Computed values

| compound | case | method | remark | result |
|---|---|---|---|---|
| a 4-atom Sn cluster on Si(111), with one H on each top Si atom | lowest form found, unreacted with the surface | r2SCAN+rVV10 | this method missed its lab check; the intact adatom is only metastable; rests on an intact structure that is metastable against reacting with the surface; the flat form isn't level | energy gain per atom on clustering of isolated adatoms (positive if clustering is favorable) 1.60 eV; energy to remove one atom from the cluster as an isolated adatom 2.61 eV |
| Mg_6 cluster on 1L-MoSe₂ | lowest-energy structure found, unreacted with the surface | r2SCAN+rVV10 | this method missed its lab check; a larger cell may hold a lower, longer shape; rests on an intact structure that is metastable against reacting with the surface | energy gain per atom on clustering of isolated adatoms (positive if clustering is favorable) 0.46 eV; energy to remove one atom from the cluster as an isolated adatom 0.50 eV; formation energy per atom relative to the bulk metal 0.93 eV; Eb = (E_slab + n E_atom − E_cluster/slab)/n 0.89 eV; E_frag (4 + 2 atoms, fragments adsorbed) 0.84 eV; E_frag (3 + 3 atoms, fragments adsorbed) 0.65 eV |
| a 4-atom Au cluster on TiN(111), with a full layer of F in the places of the next N | lowest form found, unreacted with the surface | DFT-PBEsol | the same calculation in r2SCAN+rVV10 missed its lab check; the intact adatom is only metastable; a larger cell may hold a lower, longer shape; rests on an intact structure that is metastable against reacting with the surface; an idealized termination | energy gain per atom on clustering of isolated adatoms (positive if clustering is favorable) 1.50 eV; energy to remove one atom from the cluster as an isolated adatom 2.39 eV |
| Rh_6 cluster on the clean m-WO₃(001) surface | lowest-energy structure found, unreacted with the surface | rev-vdW-DF2 | the same calculation in r2SCAN+rVV10 missed its lab check; the program warned about an electronic state | energy gain per atom on clustering of isolated adatoms (positive if clustering is favorable) 0.91 eV; formation energy per atom relative to the bulk metal 1.82 eV; Eb = (E_slab + n E_atom − E_cluster/slab)/n 4.29 eV; E_frag (4 + 2 atoms, fragments adsorbed) 2.87 eV; E_frag (3 + 3 atoms, fragments adsorbed) 3.21 eV |